| formula | space group | case | theory | remark | result |
|---|---|---|---|---|---|
| La3AgO6 | P2/m | (110) surface, 12.7 Å film | HSEsol | doubtful: it includes the strain energy of another functional's geometry | surface energy 0.75 J/m2 |
| AlSc₃Y₂N₆ | C2, #5 | substitutional gallium on the scandium site (site 2 of 3), 1 in 9 | HSE | - | computed largest gap near E_F 1.601 eV; computed electronic gap between occupied and empty levels 1.601 eV |
| Ag4Bi3SbO4S4 | I4mm | - | vdW-DF2 | doubtful: it includes the strain energy of another functional's geometry | ΔH_mix relative to AgBiOS (P4/nmm) and AgSbOS (P4/nmm) -5.772 meV per atom |
| Co₃CrMg₂S₈ | R3̄m, #166 | neutral vacant magnesium site, 28-atom cell | r²SCAN | not the ground state | average outward displacement of the defect's nearest neighbors -0.074 Å; maximum displacement of a host atom from its unrelaxed position 0.191 Å |
| BaCu2Si | P63/mmc | (10-10) surface, 10.7 Å film | HSE | - | electron work function 2.73 eV |
| SnGe₂Se₂Te (010) surface | Cmc2₁, #36 | 9.1 Å film | vdW-DF2 | - | ionization potential (IP) 4.85 eV |
| SnMoNb₆ | Pm3̄, #200 | neutral vacant niobium site, 32-atom cell, from the pure elements | r²SCAN | - | E_form 3.28 eV |
| In₂Ti₅Sb (100) surface | I4/mmm, #139 | 10.4 Å film | HSE | - | computed bandgap 0.00 eV |
| potassium bisulfide | R3m, #160 | substitutional rubidium on the potassium site, 1 in 12 | MACE-MPA-0 (machine-learned potential) | - | substitution energy E_sub 0.04 eV |
| Fe₃MnHf₄ (110) surface | P4/mmm, #123 | 11.0 Å film | DFT-LDA | doubtful: it includes the strain energy of another functional's geometry | surface energy 2.83 J/m2 |
| Y2GaTe | Cmcm | (001) surface, 6.2 Å film | DFT-LDA | - | electron work function 3.34 eV |
| Al₃Cu₂IrY₃ | P6̄2m, #189 | - | SCAN | - | density of states within about 0.4 eV of the Fermi energy 0.797 states/eV per atom |
| SnSiO₃ | R3̄, #148 | - | HSE | - | computed largest gap near E_F 3.095 eV; computed electronic gap between occupied and empty levels 3.095 eV |
| AgSCO₃F₃ | R3̄, #148 | 2D form, 1 layer | r2SCAN+D3(BJ) | - | formation energy per atom -1.34 eV/atom |
| Cd4Zn3S5Te2 | R3m | neutral Te-on-Zn antisite (site 2 of 3), 42-atom cell, from the pure elements | vdW-DF2 | doubtful: it includes the strain energy of another functional's geometry | E_form 3.66 eV |
| Zr6FeAs2 | P31m | Ga substituting for As, 1 in 6 | mBEEF | - | density of states within about 0.4 eV of the Fermi energy 0.960 states/eV per atom |